crystal & case & functional & remark & O 1s BE (vs. E_vac of the adsorbate-free surface, one-point calibration to experiment) [eV] & EB(O 1s) − EB(substrate O 1s) [eV] \\
\hline
clean monoclinic HfO2(-111) surface & surface O atom (bonded to 2 Hf, and to Zr of the adsorbate; 0.1 Å above the adsorbate-free surface's top heavy atom) beside the adsorbed product of the step ZrCl4 → ZrCl3* + Cl*, 0.76 nm⁻² coverage & PBEsol ΔSCF on r²SCAN+rVV10 geometries & its lab check passed, but had no case like this; the product may have lower forms & 535.86 & 0.21 \\
silanol-terminated SiO2 (α-cristobalite, (101) face) with 4.9 single ≡Si–OH sites per nm² & O atom (in C7H17HfN2O2; bonded to C and Hf; one of 2 alike) of the adsorbed product of the step O-Hf(NEtMe)3* + HCOOH → O-Hf(NEtMe)2(O2CH)* + HNEtMe (earlier: Hf(NEtMe)4 binds at O-H and loses NEtMe as HNEtMe), 0.61 nm⁻² coverage & PBEsol ΔSCF on r²SCAN+rVV10 geometries & its lab check passed, but had no case like this; the product may have lower forms; less sure, as electrons probably drifted into a level that the hole pulls down & 538.47 & 0.53 \\